DFT results

MgAgScTe3 (Cm) by DFT-PBEsol => compression modulus 41 GPa
InGa5P6 (Pmm2) by GFN1-xTB (tight binding) => compression modulus 71 GPa
CuSi2P3 (Imm2) by PET-OMat-S+D3(BJ) (machine-learned potential) => compression modulus 102 GPa
GaGeSb (P-3m1) by DFT-PBEsol => compression modulus 54 GPa
PdSn2 (Fm-3m) by DFT-PBEsol => compression modulus 93 GPa
LuAlBr6 (C2) by PET-OMat-S+D3(BJ) (machine-learned potential) => compression modulus 16 GPa
Y3Cd2Ag (P4/mmm) by DFT-PBEsol => compression modulus 67 GPa
RbLuIn2I6 (R3) by DFT-HSE06 => compression modulus 10 GPa
MgV2S2O4 (C2/m) by PET-OMAD-S (machine-learned potential) => compression modulus 27 GPa
Cu3CdZn2S6 (P3m1) by MACE-MPA-0 (machine-learned potential) => compression modulus 66 GPa
MgY2O4 (Imma) by DFT-HSE06 => compression modulus 134 GPa
ordered WSe1.5Te0.5 (Imm2) by rVV10 => compression modulus 47 GPa
Ag5In (C2/m) by DFT-PBEsol => compression modulus 110 GPa
K4Na2Li2Te3Se (Fmm2) by PET-OMat-S (machine-learned potential) => compression modulus 18 GPa
BiSbTe2Br2 (Pm) by MACE-MPA-0+D3(BJ) (machine-learned potential) => compression modulus 24 GPa
K2NaNbO4 (I-4) by MACE-MPA-0 (machine-learned potential) => compression modulus 33 GPa
Cu2CdGeS2Te2 (Fmm2) by PET-MAD-S 1.6 (machine-learned potential) => compression modulus 59 GPa
CaZn3In (I4mm) by DFT-r2SCAN => compression modulus 56 GPa
ordered NbW0.5Mo0.5 (C2/m) by DFT-PBEsol => compression modulus 241 GPa
HfPd2Cu (P4/mmm) by PET-OMAD-S (machine-learned potential) => compression modulus 161 GPa
YZn3Ni2 (Cmmm) by DFT-HSE06 => compression modulus 105 GPa
Cd2Zn2SSe3 (Amm2) by CAM-B3LYP => compression modulus 61 GPa
TiRuNi2 (P4/mmm) by DFT-PBEsol => compression modulus 234 GPa
SrRh4P3 (P4/mmm) by DFT-PBEsol => compression modulus 123 GPa